Computed values

| formula | symmetry | system | theory | remark | result |
|---|---|---|---|---|---|
| (100) LaFe2PN surface | Cmcm, #63 | 5.6 Å film | SevenNet-l3i5 (machine-learned potential) | - | surface formation energy 1.30 J/m2 |
| (10-10) BaMgCu2 surface | P6_3/mmc, #194 | 7.8 Å film | r²SCAN | - | work function φ 2.92 eV |
| ordered ScSe0.25S0.75 | Pm-3m, #221 | - | r²SCAN | - | N(E) within ~0.4 eV of E_F 0.570 states/eV per atom |
| In4Ga2P3As3 | Pm, #6 | Si_Ga defect (next to 1 As and 3 P), 1 in 4 | optB88-vdW | doubtful: it includes the strain energy of another functional's geometry | substitutional energy 1.15 eV |
| CrHfCN | P4/mmm, #123 | F_C defect, 1 in 8 | PBEsol | - | N(E) within ~0.4 eV of E_F 0.350 states/eV per atom; M_tot per cell 0.003 μB |
| Y6In2O | Fm-3m, #225 | Pb_In defect, 1 in 8 | MN15-L | - | N(E) within ~0.4 eV of E_F 0.949 states/eV per atom |
| (0001) Rh7Pt2 surface | P-31m, #162 | 6.6 Å film | mBEEF | doubtful: it includes the strain energy of another functional's geometry | surface formation energy 2.20 J/m2 |
| (110) Co3Al2Si surface | P4/mmm, #123 | 3.9 Å film | HSE06 | doubtful | spin polarisation in the vicinity of the Fermi level 13.05 % |
| La4CoNi3O10 | P-1, #2 | - | HSE06 | - | formation energy -2.53 eV per atom |
| Zr2Co3Ni3 | Pmmm, #47 | - | BEEF-vdW | - | magnetization M 0.29 Bohr magnetons per atom |
| Li2AgMnCl6 | P1 | neutral Cl vacancy (site 3 of 6), 30-atom cell | PBEsol+DMFT | - | highest long-lived on-site d-electron moment in the paramagnetic (PM) phase 4.829 μB; maximum short-time (τ = 0) d-shell moment 4.846 μB |
| Sr2GeO4 | Fddd, #70 | - | r2SCAN+D3(BJ)-ATM | - | formation energy -2.77 eV per atom |